According to DFT-LDA, C<sub>8</sub>H<sub>4</sub>N<sub>2</sub>S<sub>2</sub> (P2<sub>1</sub>/c) (remark: doubtful) has an electron band mass of 7.00 m0. According to r2SCAN+D3(BJ), CFN (Imm2) (at 2 GPa) has an electron band mass of 0.78 m0. According to HISS, Al1 As1 Ga6 Sb6 (Imm2) (remark: doubtful) has an electron band mass of 0.15 m0. At the DFT (PBEsol) level, potassium aluminate (Pbca) (+0.8% biaxial strain in the (001) plane) shows an electron band mass of 0.42 m0. At the SG4 level, Ba4Bi2S (I4/mmm) (at 1.5 GPa) shows an electron band mass of 0.34 m0. At the r2SCAN+rVV10 level, C<sub>6</sub>H<sub>4</sub>F<sub>8</sub>N<sub>2</sub>O<sub>6</sub> (P-1) (-1.5% uniaxial strain along [100], other dimensions held) (remark: doubtful) shows an electron band mass of 8.63 m0. At the DFT (r2SCAN) level, H3 Se2 (P1) (at 3 GPa) shows an electron band mass of 0.35 m0. At the DFT (PBEsol) level, rhombohedral potassium niobate shows an electron band mass of 0.67 m0. At the DFT (r2SCAN) level, C<sub>10</sub>H<sub>8</sub>Cl<sub>2</sub>CuI<sub>2</sub>N<sub>2</sub> (P-1) (remark: doubtful: the result may have an error that comes from the set-up or the analysis) shows an electron band mass of 3.50 m0. According to PBEsol+D3(BJ), beta-NaFeO2-type zinc germanium nitride (+1% uniaxial strain along [001]) has an electron band mass of 0.18 m0. At the DFT (PBEsol) level, corundum-type indium oxide shows an electron band mass of 0.15 m0. Experimentally, In2O3 (Ia-3) has an electron mass of 0.3 m_e (crystalline). According to DFT (PBEsol), zirconium germanate (P4/nbm) has an electron band mass of 1.01 m0. At the DFT (PBEsol) level, Cu2ZnSiS4 (Pmn21) (+3% uniaxial strain along [010]) shows an electron band mass of 0.20 m0. At the revTPSS level, C2 Hf1 Si1 (P3m1) (remark: doubtful) shows an electron band mass of 0.76 m0. At the DFT-LDA level, Cl2 F3 I1 Si1 (Cmce) (at 0.5 GPa) shows an electron band mass of 1.61 m0. At the TM level, Ga1 Sb1 Se1 (Cm) shows an electron band mass of 0.58 m0. At the DFT (r2SCAN) level, Hg1 S4 Sn1 Zn2 (I-42m) (-2% biaxial strain in the (001) plane) shows an electron band mass of 0.67 m0. At the DFT (r2SCAN) level, Ca1 F6 Li1 Lu1 (P3) (+1.6% uniaxial strain along [1-100], other dimensions held) (remark: doubtful: the differences between the cells may be largely numerical noise or rounding) shows an electron band mass of 0.58 m0. According to HLE17, Hf3 S5 Se1 (Cm) (+2.25% shear strain between [010] and [100]) (remark: doubtful) has an electron band mass of 0.68 m0. According to MS0, MgCdTe2 (P-4m2) has an electron band mass of 0.15 m0. At the v2-sregTM level, Al1 Au1 Se4 Si1 (I-4) shows an electron band mass of 0.20 m0. At the r2SCAN+D3(BJ) level, ordered In<sub>0.75</sub>Ga<sub>0.25</sub>S (Cm) (-1% biaxial strain in the (100) plane) shows an electron band mass of 0.20 m0. At the DFT (PBEsol) level, Cu1 K1 S1 (Cmcm) shows an electron band mass of 0.14 m0. According to r2SCAN+D3(BJ), C<sub>6</sub>H<sub>4</sub>Br<sub>2</sub>O<sub>2</sub>Se (Pc) (at 2 GPa) has an electron band mass of 1.01 m0.